reaction Ru(CH3C(O)CHC(CH2)O)(acac)(CO)2* → Ru(acac)(CO)2* + CH3C(O)CHC(CH2)O* on Ru(10-15), acac: acetylacetonate / r2SCAN+rVV10//rev-vdW-DF2 (remark: this method puts whole depositions too far uphill) / energy of reaction with all species adsorbed separately: -0.91 eV
amorphous InGaZnO_x (In/Ga/Zn molar ratio 1/3/2), O atom (bonded to 1 In, 1 Ga and 1 Zn; 2.95 Å from the defect) at an O vacancy (charge 0; the missing O was bonded to 2 In and 1 Ga; nearest metals In at 1.6 Å, Ga at 1.9 Å, In at 2.0 Å, Ga at 3.2 Å and Ga at 3.2 Å) / r²SCAN (remark: not checked against measurements; a learned potential made the glass; with the core hole its sign may differ) / initial-state chemical shift of the O 1s binding energy from its mean in the defect-free film: -0.34 eV / initial-state contribution to the O 1s binding energy shift, referenced to the same atom with no defect present: 0.03 eV
gaseous Hf(NMe2)(OEt)⁻, doublet, anion of: (dimethylamido)(ethoxo)hafnium / ωB97X-D3(BJ) (remark: more diffuse functions might bind the anion more) / interatomic distance d(Hf-N): 2.087 Å / interatomic distance d(Hf-O): 1.969 Å / N-Hf-O bond angle: 139 degrees
reaction of TaO(OH)2–OTaO(OH)2 (model compound for Ta2O5) with HF and the H3O⁺ ion that cleaves the Ta–O linkage in water, 3 further explicit waters, etchant at 1 mol/L, its parts already together, a path on which the metal first binds the new group / r2SCAN-D4/SMD//B3LYP-D4 (remark: this method missed its lab check; includes the metal's uptake of water; the metal may hold too few waters; forms with a further bridge, which can be much lower, were left out) / ΔG of the reactant complex vs. separated reactants (25 °C): -88.3 kJ mol⁻¹ / first transition-state free energy referenced to the reactants at infinite separation (tantalum–fluorine bond formation, 25 °C): -73.5 kJ mol⁻¹ / ΔG of the first intermediate (bond unbroken, new non-aqua ligand on the metal) vs. separated reactants at 25 °C: -149.5 kJ mol⁻¹ / free energy of the second transition state (2 hydrogen transfers) with respect to the isolated reactants at 25 °C: -108.3 kJ mol⁻¹ / free energy of intermediate 2, with the bond unbroken and a new non-aqua ligand on the metal centre, relative to the isolated reactants at 25 °C: -117.5 kJ mol⁻¹ / free energy at 25 °C of the third activated complex (cleavage of the Ta-O bond) with the separated reactants taken as zero: -82.6 kJ mol⁻¹
gaseous Bi(OH)3, name: trihydroxobismuth / r2SCAN-D4//ωB97X-D3(BJ) (remark: not checked against measurements) / IP_vert: 9.97 eV / adiabatic ionisation potential (AIP): 9.63 eV / AEA: 0.65 eV / vertical detachment energy of the anion: 2.13 eV
gaseous Sn(NEtMe)2⁺, doublet, cation of: bis(ethylmethylamido)tin / ωB97X-D3(BJ) / Hirshfeld charge on Sn: 0.54 e / least positive Hirshfeld charge on one ethylmethylamido ligand: 0.02 e / most positive Hirshfeld charge on one ethylmethylamido ligand: 0.44 e / integrated spin density on the Sn atom (Hirshfeld partitioning): 0.02 / lowest Hirshfeld spin population on one ethylmethylamido ligand: 0.03 / highest Hirshfeld spin population on one ethylmethylamido ligand: 0.95
HfO2, tetragonal, S.G. P42/nmc, cation sites 12.5% In and 12.5% Ta, stress-free, one quasi-random Hf24In4Ta4O64 cell / HSE06 on r2SCAN+rVV10 geometries (remark: not checked against measurements; the tetragonal cell is distorted, and is tetragonal only on average) / E_HOMO − E_HOMO(polar Pca2_1 phase), anion-aligned: 0.00 eV / ΔEC relative to the polar Pca21 phase (aligned at the anions): 0.00 eV
BPSG dielectric containing three boron and two phosphorus atoms per 14 silicon atoms (represented by Si28B6P4O75), reaction P=O + NH3 → P(NH2)-OH of one molecule with one P=O bond, at one 1.45 Å bond picked as typical, with the attacked P bonded to O at 1.45, O at 1.57, O at 1.57 and O at 1.60 Å, and the double bond's O to 1 P / r2SCAN on r2SCAN+rVV10 geometries (remark: the same calculation in r2SCAN+rVV10 missed its lab check on reaction energies; the glass is a bond-switching model) / ΔEr with respect to the isolated gas molecule and the empty glass host (exothermic if < 0): 0.92 eV
4H-SiC [P63mc], C on Si's site next to interstitial H, 4H polytype, charge +1, on the Si site with 4 C at 1.88 to 1.89 Å, atom: C with 3 C at 1.53 to 1.54 Å, part of the defect / r2SCAN ΔSCF (remark: such values missed their lab check; less sure, as charge may have moved towards the hole) / C 1s BE shift referenced to the mean over C sites in the pristine host: 3.84 eV / final-state contribution to the C 1s core-level shift relative to the average over C sites in the perfect crystal: -0.60 eV
tetragonal Al3Hf [I4/mmm], V_Al-V_Hf divacancy, D022 structure / RPBE (remark: the same calculation in r2SCAN missed its lab check on diffusion in compounds) / effective formation energy at 300 °C and exact stoichiometry: 3.44 eV
gaseous Hf(NMe2)3(OMe), name: tris(dimethylamido)(methoxo)hafnium / ωB97M-V//ωB97X-D3(BJ) / N 2p weight in the hole orbital created by vertical ionization: 69 % / H 1s weight in the hole orbital created by vertical ionization: 18 % / Hf 5d weight in the hole orbital created by vertical ionization: 7 % / hole-orbital RMS radius (vertical ionisation): 1.6 Å
AlFI2 adsorbed on Al/Rh-terminated RhAl(110) / detailed balance with unit sticking on r2SCAN+rVV10//rev-vdW-DF2 (remark: the same calculation in rev-vdW-DF2 missed its lab check on binding energies; a bond is so stretched that an adsorbate may be little more than its pieces; some starts fell apart, so it may be short-lived) / log10(k_des/s⁻¹) at 200 °C: -19.4 / log10(k_des/s⁻¹) at 300 °C: -13.1 / log10(k_des/s⁻¹) at 400 °C: -8.7
amorphous InGaZnO4 (cooled at 270 K/ps), O atom (bonded to 1 In, 1 Ga and 1 Zn; 3.31 Å from the defect) at interstitial H (charge -1; as H on metal; nearest metals Ga at 1.6 Å, Ga at 2.0 Å, In at 2.6 Å, Zn at 3.5 Å and Zn at 3.5 Å) / r²SCAN (remark: not checked against measurements; a learned potential made the glass; usually not the lowest form at this charge; without the cell's charged background, about 0.2 eV higher per unit of positive charge; with the core hole its sign may differ) / initial-state chemical shift of the O 1s binding energy from its mean in the defect-free film: -0.41 eV / initial-state contribution to the O 1s binding energy shift, referenced to the same atom with no defect present: -0.01 eV
Sc + I system (two neutral atoms in free space), lowest electronic state found, relative to the separate atoms / scalar-relativistic r2SCAN (remark: not checked against measurements) / pair potential V(r) at r = 0.25 Å: 11306.6 eV / pair potential V(r) at r = 0.3 Å: 7306.0 eV / pair potential V(r) at r = 0.35 Å: 4933.9 eV / pair potential V(r) at r = 0.4 Å: 3468.7 eV / pair potential V(r) at r = 0.45 Å: 2526.3 eV / pair potential V(r) at r = 0.5 Å: 1883.9 eV
m-HfO2, W replacing Hf (W_Hf), charge +1, spin 1/2, about C1 symmetry, nucleus: W with 7 O at 1.91 to 2.21 Å, part of the defect and with the most spin / HSE06 (remark: transition-metal guests' couplings missed their lab check; much of the isotropic part may be the PAW potential's error; the PAW potential made test molecules' isotropic parts too large; the orbital term is left out, and may be large; the isotropic part lacks core polarization; in a test radical the isotropic part was over 25% off the all-electron value) / principal ¹⁸³W hyperfine coupling constant (smallest in magnitude): -99.8 MHz / ¹⁸³W A-tensor principal component with the second-largest absolute value: -197 MHz / ¹⁸³W hyperfine coupling Azz (principal component with the largest absolute value): -228 MHz
Si0.5Ge0.5(100)-(2×1), with one H on each dimer atom, then modified (added HCl: 0.8 per nm²), recoil ejection of SiH2 from the surface, kick along the outward normal to the group SiH2 as a whole, which has 2 Si-Si bonds to the surface and whose Si lies 1.84 Å below the highest atom, 1.22 nm² cell at 0 K, one trajectory after a recoil of 6.202 eV / r2SCAN molecular dynamics / height gain of the SiH2 after 8.61 fs: 0.53 Å / height gain of the SiH2 after 18.56 fs: 1.06 Å / height gain of the SiH2 after 29.89 fs: 1.52 Å / height gain of the SiH2 after 48.21 fs: 2.02 Å / height gain of the SiH2 after 79.01 fs: 2.53 Å / height gain of the SiH2 after 114.21 fs: 3.01 Å
the reaction SiH3OC(CH3)(CHC(CH3)(O))* → acac* + SiH3* on Ir(111), acac: acetylacetonate / optB88-vdW//rev-vdW-DF2 (remark: the same calculation in rev-vdW-DF2 missed its lab check; the path may rise further; the barrier may be far too high, as the path may not begin at the reactant's lowest pose; it probably has a faster way to split; only an estimate, as no saddle converged; further bonds break past the saddle) / transition-state energy referenced to the vapour-phase reactant: -1.01 eV
zircon-type HfSiO4, O vacancy (V_O), charge +1, spin 1/2, about Cs symmetry, nucleus: Si with 3 O at 1.61 Å, with the most spin / DD-PBE0 on HSE06 geometries (remark: this charge is never the stable one; the isotropic part lacks core polarization) / ²⁹Si a_iso: -519 MHz / ²⁹Si anisotropic hyperfine parameter b (with A∥ = a + 2b): -42.0 MHz
reaction Ti(CH3CH(CH3)O)2* + H* → Ti(CH3CH(CH3)O)* + CH3CH(CH3)OH* on N/Ti-terminated TiN(100) / RPBE//rev-vdW-DF2 (remark: this method puts whole depositions too far uphill) / energy of reaction with all species adsorbed separately: 1.82 eV
2H-MoSe2 (P63/mmc) with Ta on 3.12% of the Mo sites (5.0×10²⁰ cm⁻³), bulk layered crystal, periodic array of neutral dopants, at the undoped r2SCAN+rVV10 lattice, no spin-orbit coupling / LAK on r2SCAN+rVV10 geometries (remark: the same calculation in HSE06 missed its lab check) / Drude optical mass parallel to c for the rigid valence bands of the undoped host with the same number of holes: 1.34 mₑ / optical mass m*_opt normal to c (undoped host, rigid bands, same hole concentration): 0.872 mₑ
an isolated pair of neutral Sn and Sb atoms, lowest electronic state found, head-on collision, by centre-of-mass energy / scalar-relativistic r2SCAN (remark: not checked against measurements) / minimum approach distance at an energy of 1 eV: 2.034 Å / minimum approach distance at an energy of 3 eV: 1.941 Å / minimum approach distance at an energy of 10 eV: 1.758 Å / minimum approach distance at an energy of 30 eV: 1.524 Å / minimum approach distance at an energy of 100 eV: 1.242 Å / minimum approach distance at an energy of 300 eV: 0.996 Å
transition state in the aqueous oxidation of the Ge-Ge bond of Ge(SiH3)2(OH)-GeH3 (a cluster model of SiGe) by H2O2, 3 further explicit waters, etchant at 1 mol/L, one-step oxidation; at this point: 2 Ge-O bonds form, Ge-Ge breaks, O-O breaks and 2 H transfers / B3LYP-D4/C-PCM / Ge–Ge distance to the leaving group: 2.639 Å / modulus of the imaginary frequency ωi: 542 cm-1 / length of the partially formed Ge-O bond: 2.320 Å / entering group–reaction centre–leaving group angle: 57 degrees
ScClBr⁺ + Cl + 2e⁻ channel in electron ionization of gaseous ScCl2Br / CCSD(T)//ωB97X-D3(BJ) (remark: not checked against measurements) / Eth (thermochemical, 0 K): 12.33 eV
interstitial F at the RuAl(110)/Ti-terminated TiN(111) interface, one solute atom per 1.64 nm², matched at 13:21 surface cells, rotated by 11.3°, TiN strained by 1.7% and -1.2% / r²SCAN (remark: not checked against measurements; an idealized interface, with no sites tried inside the TiN; the conductor would break within itself first) / ΔEFS of an interstitial solute, bulk RuAl site to RuAl fracture surface (negative if bound): -4.48 eV
HBr adspecies on the Si termination of Mo3Si(110) / RPBE//rev-vdW-DF2 (remark: the same calculation in rev-vdW-DF2 missed its lab check; some starts fell apart, so it may be short-lived) / surface binding energy of the adsorbate, Eb (negative if bound): 0.09 eV
clean (110) surface of molybdenum, tricarbonyl(cycloheptatriene)molybdenum adsorbed on a full inhibitor layer of 3-hexyne (bound by hexyne → C6H9* + ½ H2; 3.3 per nm²), 1.54 nm² cell / optB88-vdW//r2SCAN+rVV10 (remark: not checked against measurements) / energy change on adsorption of the intact molecule (negative if bound): -0.81 eV
gallium zinc oxide (amorphous, 5 Ga per 1 Zn), O atom (bonded to 3 Ga; 3.80 Å from the defect) at an O vacancy holding one H (charge -1; as H on metal; the missing O was bonded to 2 Ga and 2 Zn; nearest metals Ga at 1.4 Å, Ga at 1.7 Å, Ga at 2.1 Å, Ga at 3.0 Å and Ga at 3.6 Å) / r²SCAN (remark: not checked against measurements; a learned potential made the glass; metals trap two of the electrons, and in HSE06 such forms are almost never as stable as charge +1; without the cell's charged background, about 0.2 eV higher per unit of positive charge; with the core hole its sign may differ) / initial-state chemical shift of the O 1s binding energy from its mean in the defect-free film: -0.21 eV / initial-state contribution to the O 1s binding energy shift, referenced to the same atom with no defect present: 0.27 eV
SeH⁺ + I + 2e⁻ channel in electron ionization of gaseous SeHI / ωB97M-V//ωB97X-D3(BJ) (remark: not checked against measurements) / Eth (thermochemical, 0 K): 11.37 eV
amorphous In-Ga-Zn oxide (In:Ga:Zn = 1:4:1), O atom (bonded to 2 Ga and 1 Zn; 2.82 Å from the defect) at interstitial H (charge +1; as a hydroxyl; nearest metals Ga at 2.3 Å, Zn at 2.5 Å, Ga at 2.5 Å, Ga at 2.5 Å and Zn at 2.8 Å) / r²SCAN (remark: not checked against measurements; a learned potential made the glass; without the cell's charged background, about 0.2 eV higher per unit of positive charge; with the core hole its sign may differ) / initial-state chemical shift of the O 1s binding energy from its mean in the defect-free film: -0.17 eV / initial-state contribution to the O 1s binding energy shift, referenced to the same atom with no defect present: 0.25 eV
reaction CFClBr(g) → CClBr(g) + F(g) / ωB97M-V//ωB97X-D3(BJ) (remark: not checked against measurements) / BDE at 0 K: 4.20 eV
indium gallium oxide (amorphous, 1 In per 2 Ga), O atom (bonded to 1 In and 2 Ga; 2.41 Å from the defect) at interstitial H (charge +1; as a hydroxyl; nearest metals Ga at 2.4 Å, Ga at 2.4 Å, Ga at 2.7 Å, Ga at 2.8 Å and Ga at 3.0 Å) / LAK on r2SCAN geometries (remark: such values missed their lab check; a learned potential made the glass; includes a lasting rearrangement of the glass) / ¹⁷O QCC (C_Q): 5.32 MHz
NH3 adsorbed on low-cristobalite SiO2(101) with a surface OCH3 density of 4.9 nm⁻², coverage 0.61 per nm², reacted: split into CH5N (with CH3 from the surface, unbound) and H (on O), 1 N-H bond opened / r2SCAN+rVV10 (remark: not checked against measurements; other products may be lower) / adsorption energy of the reacted state relative to the gas-phase molecule (negative if exothermic): -0.89 eV